Computed values

DD-RSH-CAM with spin-orbit coupling gives ScInSe$_{3}$ (R3m) a theoretical minimum direct energy gap less the fundamental gap with the dielectric-dependent range-separated hybrid DD-RSH-CAM of 0.90 eV.